First-principles data

Q: What does PBEsol give for Co1 Cu2 La2 (space group No. 63)?
A: The ΔH_f is -0.08 eV per atom.

Task: estimate the HSE06 result for Bi6 O19 Sr4 (space group No. 197).
Answer: ΔH_f -1.39 eV per atom

Q: What does r2SCAN give for Zr2TiO6 (space group P321)?
A: The ΔH_f is -3.57 eV per atom.

Q: What does r2SCANh give for Cd1 Se2 (space group No. 61)?
A: The ΔH_f is -0.47 eV per atom.

Q: What does r2SCAN give for Ge1 Mn4 P1 (space group No. 62)?
A: The ΔH_f is -0.38 eV per atom.

Task: estimate the r2SCAN+rVV10 result for Nb3 S4 (space group No. 176).
Answer: ΔH_f -1.31 eV per atom

Q: What does r2SCANh give for KNbTe2 (space group P63/mmc)?
A: The ΔH_f is -0.82 eV per atom.

Q: What does PBEsol give for B1 C24 N7 Zr32 (space group No. 123)?
A: The ΔH_f is -1.16 eV per atom.

Task: estimate the r2SCAN result for Dy1 Er1 Ho1 O6 Y1 (space group No. 73).
Answer: ΔH_f -3.92 eV per atom

Q: What does HSE06 give for calcium magnesium nitride (space group No. 164)?
A: The ΔH_f is -0.82 eV per atom.

Task: estimate the HSE06 result for PbVO3 (space group P4mm).
Answer: ΔH_f -2.04 eV per atom

Q: What does r2SCAN give for B2 Co1 Ni1 (space group No. 38)?
A: The ΔH_f is -0.25 eV per atom.

Q: What does r2SCAN give for Co3 Zr1 (space group No. 63)?
A: The ΔH_f is -0.10 eV per atom.

Q: What does PBEsol give for Pd1 Sc1 Sn1 (space group No. 216)?
A: The ΔH_f is -0.84 eV per atom.

Q: What does r2SCAN give for Co1 Fe1 Ti1 (space group No. 74)?
A: The ΔH_f is -0.23 eV per atom.

Task: estimate the r2SCAN+rVV10 result for CsY14Ni7Si7Cl14 (space group P-6).
Answer: ΔH_f -1.70 eV per atom

Task: estimate the BEEF-vdW result for CsIr2Al9 (space group P6/mmm).
Answer: ΔH_f -0.39 eV per atom

Q: What does r2SCAN give for C5 Sc1 W3 Zr1 (space group No. 156)?
A: The ΔH_f is -0.42 eV per atom.

Q: What does r2SCAN give for N4 Pb3 Zr6 (space group No. 187) (spin polarisation off)?
A: The ΔH_f is -1.24 eV per atom.

Q: What does r2SCAN give for Al2 Ge1 Mg1 O6 (space group No. 146)?
A: The ΔH_f is -2.79 eV per atom.

Task: estimate the r2SCAN+U result for Mn15 O16 (space group No. 123).
Answer: ΔH_f -1.98 eV per atom

Task: estimate the r2SCAN result for KNiAlH6 (space group Imma).
Answer: ΔH_f -0.17 eV per atom

Task: estimate the r2SCAN+rVV10 result for PoS (space group P42/mmc).
Answer: ΔH_f 0.06 eV per atom

Task: estimate the optB86b-vdW result for F1 I1 Pb1 Se1 Sr1 (space group No. 129).
Answer: ΔH_f -1.97 eV per atom

Task: estimate the r2SCAN result for Mo1 O6 Sc2 (space group No. 136).
Answer: ΔH_f -3.06 eV per atom

Task: estimate the r2SCAN result for Nb9 Ni11 Sn11 (space group No. 5).
Answer: ΔH_f -0.29 eV per atom

Q: What does optB86b-vdW give for F12 Ni1 V2 (space group No. 148)?
A: The ΔH_f is -2.62 eV per atom.

Q: What does r2SCAN give for Ni1 Pb2 (space group No. 140)?
A: The ΔH_f is 0.14 eV per atom.

Task: estimate the r2SCAN result for Al2 Be12 Mg3 N12 (space group No. 162).
Answer: ΔH_f -1.20 eV per atom

Task: estimate the HSE06 result for trirutile-type nickel(II) antimonate.
Answer: ΔH_f -1.47 eV per atom

Q: What does r2SCAN give for Cs1 Te3 Th2 (space group No. 123)?
A: The ΔH_f is -1.34 eV per atom.

Task: estimate the r2SCAN result for L12 TiCo3 (space group Pm-3m).
Answer: ΔH_f -0.16 eV per atom